Computed values

| formula | space group | system | method | remark | result |
|---|---|---|---|---|---|
| Fe3Ni8 (110) | C2/m | thickness t = 9.5 Å | HSE06 | doubtful: the cells may be in different spin or electronic states, so their differences needn't come from the stated change | N(E) within ~0.2 eV of E_F 0.185 states/eV per atom; spin polarization around the Fermi energy 20.73 %; maximum local spin moment 3.407 μ_B |
| HfV2Ga4 (101) | I4/mmm | thickness t = 8.0 Å | r²SCAN+D3(BJ)-ATM+SOC | - | N(E) within ~0.2 eV of E_F 0.703 states/eV per atom |
| Nb2WS6 | C2/m | 2D slab, 2-layer slab | HSE06+D3(BJ) | doubtful | N(E) within ~0.2 eV of E_F 0.221 states/eV per atom |
| HfRuSi (010) | Pnma | thickness t = 8.1 Å | vdW-DF-cx | - | N(E) within ~0.2 eV of E_F 0.747 states/eV per atom |
| NiCu5 (10-10) | P-3m1 | thickness t = 8.7 Å | r²SCAN+rVV10 | - | N(E) within ~0.2 eV of E_F 0.482 states/eV per atom; spin polarization around the Fermi energy -30.76 %; maximum local spin moment 0.579 μ_B |
| MoIr2Al | P4/mmm | - | r²SCAN+SOC | - | N(E) within ~0.2 eV of E_F 0.255 states/eV per atom; average v_F 7.466 10⁵ m/s |
| Ti5Si | R32 | - | LDA | - | N(E) within ~0.2 eV of E_F 0.964 states/eV per atom |
| Pd4Au3In2 | C2/m | - | r²SCAN | - | N(E) within ~0.2 eV of E_F 0.296 states/eV per atom |
| Sc4RhGa3 | - | (110) slab, ca. 9 Å thick, outermost gallium exchanged for indium | HSE12s | - | N(E) within ~0.2 eV of E_F 0.553 states/eV per atom |
| elemental silver (Ag) | - | (311) surface plane, thickness t = 7.3 Å | PBEsol | - | N(E) within ~0.2 eV of E_F 0.265 states/eV per atom |
| Nb3W4Mo4 | - | (100) slab, around 14 Å in thickness, indices relative to the ordered structure's axes, outermost W exchanged for Al | HISS | - | N(E) within ~0.2 eV of E_F 0.590 states/eV per atom |
| ScPt3Al2 (10-10) | P63/mmc | thickness t = 3.7 Å | GAM | - | N(E) within ~0.2 eV of E_F 0.590 states/eV per atom |
| Ti6C5O (010) | C2/m | thickness t = 13.6 Å | vdW-DF3-opt1 | - | N(E) within ~0.2 eV of E_F 0.392 states/eV per atom |
| UPt (001) | Cmcm | thickness t = 4.0 Å | r²SCAN | - | N(E) within ~0.2 eV of E_F 1.426 states/eV per atom; spin polarization around the Fermi energy 50.80 %; maximum local spin moment 2.713 μ_B |
| V2IrC (11-20) | P63/mmc | thickness t = 7.1 Å | r²SCAN | - | N(E) within ~0.2 eV of E_F 0.738 states/eV per atom |
| NbFe3Ga2 | P-3m1 | (10-10) surface, 7.1 Å film | PBEsol | - | N(E) within ~0.2 eV of E_F 0.920 states/eV per atom; spin polarization around the Fermi energy -41.41 %; maximum local spin moment 2.050 μ_B |
| ScZrPtPd (110) | F-43m | thickness t = 9.3 Å | HSE06 | - | N(E) within ~0.2 eV of E_F 0.637 states/eV per atom |
| Cu8GaAl2 (100) | P-1 | thickness t = 7.1 Å | r²SCAN | doubtful | N(E) within ~0.2 eV of E_F 0.374 states/eV per atom |
| La3Zn2Sn2 | Immm | - | PBEsol | - | N(E) within ~0.2 eV of E_F 0.903 states/eV per atom; VRH shear modulus G 27.63 GPa; polycrystalline Young's modulus (Hill) 71.66 GPa; Voigt-Reuss-Hill Poisson ratio ν_VRH 0.297; v_L (polycrystal) 3.752 km s⁻¹; v_t (polycrystal) 2.017 km s⁻¹ |
| Ba3Ag2Zn4 (001) | C2/m | thickness t = 8.9 Å | r²SCAN | - | N(E) within ~0.2 eV of E_F 0.681 states/eV per atom |
| TaMo10 (100) | C2/m | thickness t = 16.8 Å | PBEsol | - | N(E) within ~0.2 eV of E_F 0.696 states/eV per atom |
| AuCuSn3 | P-1 | (110) surface, 7.6 Å film | PBEsol | - | N(E) within ~0.2 eV of E_F 0.368 states/eV per atom |
| Zr2Nb | P4/nmm | (100) surface, 8.3 Å film | PBEsol | - | N(E) within ~0.2 eV of E_F 1.404 states/eV per atom |
| Pd7Cu5 (100) | C2/m | thickness t = 10.8 Å | HSE12s | - | N(E) within ~0.2 eV of E_F 0.360 states/eV per atom |